formula  space group  case  functional  remark  result
monoclinic Bi1 Sb3 Se6  Cm  sheet, 1 layer  HSE06@PBE  -  calculated minimum direct energy gap 1.357 eV
orthorhombic Au1 Cu2 Sn1  Amm2  neutral V_{Sn} (site 2 of 2), 32-atom cell  PBE  -  average outward movement of the atoms coordinating the defect site -0.261 Å; maximum displacement of a host atom from its unrelaxed position 1.610 Å
orthorhombic B4 Ta3  Immm  -  PBE  -  calculated VBM–CBM gap 0.00 eV
hexagonal Mo1 Ni1 P1  P-62m  -  r²SCAN  -  electronic DOS in a window of about ±0.4 eV centered on the Fermi energy 0.613 states/eV per atom
trigonal Br2 Cu6 F1 I3  P31m  -  LDA  doubtful  maximum zone-centre vibrational frequency of the computational cell 319.3 1/cm
tetragonal N1 V2 (110) surface  I41/amd  4.2 Å film  PET-MAD-S 1.6 (machine-learned potential)  -  surface energy per unit area 3.10 J/m²
tolbachite (CuCl2)  -  sheet, 2 layers  LDA+U  -  magnetization M 0.33 μB per atom
monoclinic Ge1 Sb4 Sn7  P2  -  PBEsol  -  electronic DOS in a window of about ±0.4 eV centered on the Fermi energy 0.480 states/eV per atom
monoclinic Bi1 Sb1 Sn1 Te4  C2/m  sheet, 1 layer  HSE06@PBE  -  calculated VBM–CBM gap 0.98 eV
orthorhombic C3 Ge1 Si4  Amm2  P_{Ge}, 1 in 4  PBEsol  -  energy of substitution -1.50 eV
hexagonal As1 Br4 Cl1 Mg4  P-6  -  PBEsol  -  electron effective mass 0.25 mₑ
Ru3Ga4  C2/m  -  MACE-MPA-0 (machine-learned potential)  -  incompressibility 83 GPa
SnSi2Ge3  I-4m2  C substituting for Ge (next to 4 Si), 16.7% C  PBEsol  -  cell parameter a 3.902 Å; unit-cell parameter c 16.57 Å; doped-site bond distance d_avg, averaged over the 4 nearest neighbours 1.997 Å; volumetric strain based on volume per atom -10.82 %
orthorhombic H4 Hf1 Zr1  Imma  Ti_{Zr} (site 2 of 2), 1 in 4  r²SCAN  -  cell parameter a 6.410 Å; cell parameter along the b axis 10.12 Å; unit-cell parameter c 6.415 Å; doped-site bond distance d_avg, averaged over the 8 nearest neighbours 1.980 Å; volumetric strain based on volume per atom -2.644 %
trigonal Mo1 Se1 Te1  P-3m1  sheet, 4 layers  HSE06@PBE  -  calculated minimum direct energy gap 1.865 eV
tetragonal In1 N5 Sc4  I4/mmm  -  PBE  doubtful: the gap is so narrow that the bands may be inverted  directional harmonic mean hole mass ⟨1/m_h*⟩⁻¹ 0.377 mₑ